{"formula": "InGaZnO₄ in a low-density amorphous state at 5.53 g/cm³", "case": "Zn atom (neighbours O at 1.93, 1.95 and 1.95 Å; nearest metal Ga at 2.70 Å; 2.26 Å from the defect) at an O vacancy (charge +1; the missing O was bonded to 2 Ga and 3 Zn; nearest metals Ga at 1.6 Å, Zn at 2.3 Å, Zn at 2.4 Å, Ga at 2.4 Å and Zn at 2.4 Å)", "xc": "LAK on r²SCAN geometries", "remark": "a learned potential made the glass; this form is never the stable one in HSE06", "net s spin on the atom (in its PAW sphere) [electrons]": -0.001, "net p spin on the atom (in its PAW sphere) [electrons]": 0.005, "net d spin on the atom (in its PAW sphere) [electrons]": 0.015}
{"formula": "a-Ga-Zn-O (cation ratio Ga:Zn = 2:1)", "case": "Zn atom (neighbours O at 1.91, 1.93, 1.94 and 2.03 Å; nearest metal Zn at 2.91 Å; 4.03 Å from the defect) at interstitial H (charge 0; as H on metal; nearest metals Zn at 1.7 Å, Zn at 1.8 Å, Zn at 2.1 Å, Ga at 3.3 Å and Ga at 3.5 Å)", "xc": "r2SCAN", "remark": "a learned potential made the glass; this form is never the stable one in HSE06", "net s spin on the atom (in its PAW sphere) [electrons]": -0.002, "net p spin on the atom (in its PAW sphere) [electrons]": -0.002, "net d spin on the atom (in its PAW sphere) [electrons]": 0.010}
{"formula": "glassy Ga₂O₃", "case": "Ga atom (neighbours O at 1.82, 1.91 and 1.92 Å; nearest metal Ga at 2.84 Å; 2.06 Å from the defect) with the most spin in its sphere at interstitial H (charge 0; as a hydroxyl; nearest metals Ga at 2.1 Å, Ga at 2.4 Å, Ga at 2.6 Å, Ga at 2.9 Å and Ga at 3.4 Å)", "xc": "LAK on r²SCAN geometries", "remark": "a learned potential made the glass; this form is never the stable one in HSE06", "net s spin on the atom (in its PAW sphere) [electrons]": 0.147, "net p spin on the atom (in its PAW sphere) [electrons]": 0.123, "net d spin on the atom (in its PAW sphere) [electrons]": 0.014}
{"formula": "amorphous In-Ga-Zn-O (In:Ga:Zn = 4:1:1)", "case": "H atom (neighbours Zn at 1.74 Å (which has 4 O), In at 2.08 Å (5 O), In at 2.09 Å (5 O); nearest O at 2.58 and 2.72 Å) at an O vacancy holding one H (charge 0; as H on metal; the missing O was bonded to 3 In and 1 Zn; nearest metals Zn at 1.6 Å, In at 2.1 Å, In at 2.2 Å, In at 3.6 Å and In at 3.6 Å)", "xc": "r2SCAN", "remark": "a learned potential made the glass; this form is never the stable one in HSE06", "net s spin on the atom (in its PAW sphere) [electrons]": 0.002}
{"formula": "amorphous In-Ga-Zn-O (In:Ga:Zn = 1:3:6)", "case": "In atom (neighbours O at 2.03, 2.18, 2.18, 2.22 and 2.38 Å; nearest metal Zn at 2.97 Å; 2.14 Å from the defect) at an O vacancy (charge +1; the missing O was bonded to 1 In, 1 Ga and 1 Zn; nearest metals Ga at 2.1 Å, In at 2.1 Å, Zn at 2.5 Å, Zn at 3.2 Å and Ga at 3.4 Å)", "xc": "r2SCAN", "remark": "a learned potential made the glass; this form is never the stable one in HSE06", "net s spin on the atom (in its PAW sphere) [electrons]": 0.018, "net p spin on the atom (in its PAW sphere) [electrons]": 0.012, "net d spin on the atom (in its PAW sphere) [electrons]": 0.002}
{"formula": "amorphous In-Ga-Zn-O (In:Ga:Zn = 1:3:2)", "case": "O atom (neighbours Ga at 1.86 Å (which has 4 O), Zn at 1.94 Å (4 O), Zn at 1.94 Å (4 O), In at 2.40 Å (4 O); 3.03 Å from the defect) at an O vacancy (charge +1; the missing O was bonded to 2 In and 1 Ga; nearest metals In at 1.6 Å, In at 2.3 Å, Ga at 2.8 Å, Zn at 3.3 Å and Ga at 3.4 Å)", "xc": "r2SCAN", "remark": "a learned potential made the glass; this form is never the stable one in HSE06", "net s spin on the atom (in its PAW sphere) [electrons]": 0.005, "net p spin on the atom (in its PAW sphere) [electrons]": 0.051}
{"formula": "amorphous In-Ga-Zn oxide (In:Ga:Zn = 1:1:2)", "case": "O atom (neighbours Zn at 2.06 Å (which has 5 O), In at 2.11 Å (4 O), In at 2.14 Å (5 O), Ga at 2.20 Å (5 O); 2.65 Å from the defect) at an O vacancy (charge +1; the missing O was bonded to 1 In, 1 Ga and 2 Zn; nearest metals Zn at 1.8 Å, In at 2.0 Å, Zn at 2.3 Å, Ga at 2.5 Å and Zn at 3.2 Å)", "xc": "r2SCAN", "remark": "a learned potential made the glass; it may ionize in a larger cell; this form is never the stable one in HSE06", "net s spin on the atom (in its PAW sphere) [electrons]": 0.009, "net p spin on the atom (in its PAW sphere) [electrons]": 0.067}
{"formula": "a-Ga-Zn-O (cation ratio Ga:Zn = 5:1)", "case": "H atom (neighbours Ga at 1.68 Å (which has 2 O), Ga at 1.74 Å (4 O); nearest O at 2.52 and 2.67 Å) at an O vacancy holding one H (charge 0; as H on metal; the missing O was bonded to 3 Ga; nearest metals Ga at 1.6 Å, Ga at 1.8 Å, Ga at 2.3 Å, Ga at 3.4 Å and Ga at 3.5 Å)", "xc": "LAK on r²SCAN geometries", "remark": "a learned potential made the glass; this form is never the stable one in HSE06", "net s spin on the atom (in its PAW sphere) [electrons]": 0.034}
{"formula": "a-Ga-Zn-O (cation ratio Ga:Zn = 1:1)", "case": "Ga atom (neighbours O at 1.83, 1.86, 1.88 and 1.92 Å; nearest metal Ga at 2.75 Å; 1.89 Å from the defect) at an O vacancy (charge +1; the missing O was bonded to 2 Ga and 1 Zn; nearest metals Ga at 1.7 Å, Ga at 1.9 Å, Zn at 2.6 Å, Zn at 2.8 Å and Ga at 3.3 Å)", "xc": "HSE06 on r²SCAN geometries", "remark": "a learned potential made the glass; it may ionize in a larger cell; this form is never the stable one in HSE06", "net s spin on the atom (in its PAW sphere) [electrons]": 0.011, "net p spin on the atom (in its PAW sphere) [electrons]": 0.010, "net d spin on the atom (in its PAW sphere) [electrons]": 0.007}